Calculated properties

Formula, Symmetry, System, Functional, Remark, Result
Ir3Co, Imm2, "Au substituting for Co, 1 in 9", DFT-PBEsol, -, substitution energy E_sub 1.3 eV
cubic Ti2OsRu3Si2, Pn-3m, -, WC, doubtful: it includes the strain energy of another functional's geometry, enthalpy of mixing ΔH_mix from the Fm-3m end members TiRu2Si and TiOs2Si 1.129 meV atom⁻¹
Fe3Te8, R-3, "Ni substituting for Fe, 1 in 9", DFT-r2SCAN, -, density of states N(E) averaged over approximately E_F ± 0.4 eV 0.416 states/eV per atom; total spin moment per cell 11.96 Bohr magnetons; largest local spin magnetic moment μ_spin 1.903 Bohr magnetons
monoclinic CsThS2F (010) surface, P21/m, 8.4 Å thick film, v2-sregTM, -, electron affinity 2.2 eV
Li2HCl, R-3m, "(11-20) surface, 11.6 Å film", r²SCAN+D3(BJ), doubtful: it includes the strain energy of another functional's geometry, surface energy 0.5 J m⁻²
trigonal Sn4AsTe7, P-3m1, "P_Te (site 4 of 4), 1 in every 21 substituted", rVV10, -, substitution energy E_sub 0.7 eV
tetragonal ZrMo4 (100) surface, I4/m, 7.2 Å thick film, HSEsol, -, WF 4.4 eV
BaCuPS4, I-4, -, r²SCAN+rVV10, -, calculated largest eigenvalue gap in the neighborhood of the Fermi level 2.261 eV; calculated ε(lowest unoccupied) − ε(highest occupied) 2.261 eV